Computed values

[r2SCAN meta-GGA] amorphous In-Zn-O with In:Zn = 5:1, In atom (bonded to 6 O; 3.03 Å from the defect) at interstitial H (charge -1; as H on metal; nearest metals In at 1.9 Å, In at 1.9 Å, In at 2.1 Å, In at 3.0 Å and In at 3.2 Å) (remark: such values missed their lab check, which had only other elements; a learned potential made the glass; usually not the lowest form at this charge; the sign means little, as η is near 1): C_Q(¹¹⁵In) = -186 MHz, electric-field-gradient (EFG) asymmetry η = 0.97
[rev-vdW-DF2 on r²SCAN+rVV10 geometries] one Na atom on free-standing monolayer h-BN with a four-atom hole (one N and its three neighbours) whose 6 rim atoms are replaced by O (remark: the same calculation in r2SCAN+rVV10 missed its lab check): binding energy at the most stable site, relative to the free atom (positive = bound) = 0.95 eV, ΔE_min (ref. adatom on pristine sheet) = -0.80 eV
[r²SCAN+rVV10] bare Ru(0001) slab, reaction Ru(tmm)(CO)3 → C7H5O3Ru* + H* (by C-H scission; Ru(tmm)(CO)3 = tricarbonyl(trimethylenemethane)ruthenium) at a full inhibitor layer of butanal (bound by butanal → C4H7O* + ½ H2; 3.8 per nm²), 1.57 nm² cell (remark: the inhibitors move aside, over an unknown barrier): dTS(C–H), reacting atoms = 1.50 angstrom, dTS(H–Ru), reacting atoms = 1.66 angstrom, dTS(C–Ru), reacting atoms = 2.32 angstrom
[RPBE-D3//r²SCAN+rVV10] AlCl3 adsorbed at the a-Si3N4 surface with 4.3 nm⁻² NH2 and 4.3 nm⁻² NH, coverage 0.86 per nm², intact (remark: not checked against measurements; one small patch, and a learned potential made the glass; counts from the monomer, though the vapour can be largely dimers; the surface is metastable, as it has a lower form): energy of adsorption, negative when adsorption is favorable = -2.34 eV